Calculated properties

[HISS] LiBaBi in P4/nmm, (100) slab, t_film = 10.0 Å: theoretical energy gap = 1.04 eV
[vdW-DF] Mg2ScZn in P4mm: theoretical energy gap = 0.00 eV
[GGA-PBEsol] Zr2Pt2AlBi in I-42d: theoretical energy gap = 0.98 eV
[r²SCAN+SOC] InPd4BiSb2 in Imm2: theoretical energy gap = 0.00 eV
[HISS] Mg2CdZn2Se5 in Imm2, (100) slab, t_film = 6.2 Å: theoretical energy gap = 3.42 eV
[GGA-PBEsol] TaNbN2 in P-62m, (10-10) slab, t_film = 10.3 Å: theoretical energy gap = 0.00 eV
[HSE] BaPt2Zn4, (100) film, about 8 Å thick (on the ordered crystal's own axes), with Cd for the outermost Zn: theoretical energy gap = 0.00 eV
[r²SCAN] Cu5Al, (10-10) thin film, t_film ≈ 8 Å, surface ∥ parent {11-20}_hex: theoretical energy gap = 0.00 eV
[HSE] Sc2NiAl4Ge2 in I4/mmm: theoretical energy gap = 0.00 eV
[GGA-PBEsol] BaPdGa, (110) thin film, roughly 10 angstroms thick, using the ordered phase's crystallographic axes: theoretical energy gap = 0.00 eV
[HISS] SrMg2As2 in P-3m1: theoretical energy gap = 2.24 eV
[HSE] PdIn in P213: theoretical energy gap = 0.00 eV [experimental value: PdIn (B2, Pm-3m): band gap = 0 eV (a metal, no gap)]
[HSE] In5As2Sb3 in R-3m, (11-20) slab, t_film = 6.1 Å: theoretical energy gap = 0.00 eV [experimental value: bulk InAs0.4Sb0.6 (alloy, F-43m): optical gap = 0.1 eV (298 K, approximate composition of gap minimum; may be raised by Moss-Burstein shift, optical absorption)]
[r²SCAN] SrAuIn in Pnma, (100) slab, t_film = 15.3 Å: theoretical energy gap = 0.00 eV
[WC] TiTa in P4/mmm: theoretical energy gap = 0.00 eV
[SG4] CaRh2GaGe in I4mm, (100) slab, t_film = 4.2 Å: theoretical energy gap = 0.00 eV
[r²SCAN] ZrMoSi in Pnma, (001) slab, t_film = 8.2 Å: theoretical energy gap = 0.00 eV
[HSE06+D3(BJ)] Mo2ReSSe5 in Cm, free-standing 2D crystal, thickness of 2 layers: theoretical energy gap = 0.00 eV
[HSE] YScCu in P4/nmm, (101) slab, t_film = 11.1 Å: theoretical energy gap = 0.00 eV
[HSE] Fe3Sn, (10-10) thin film, thickness ≈ 9 Å, Pb substituted for the outermost Sn: theoretical energy gap = 0.00 eV
[HSE] RhNi4 in I4/mmm, (110) surface, 7.2 Å film: theoretical energy gap = 0.00 eV
[HSEsol] wolframite InTaO4 in P2/c, (001) surface, 10.3 Å film: theoretical energy gap = 4.31 eV
[MS-PBEl] Ba2O in P4/nmm, (100) slab, t_film = 5.1 Å: theoretical energy gap = 0.00 eV
[HSE] Hf2Zr7TiZn10 in I4mm: theoretical energy gap = 0.00 eV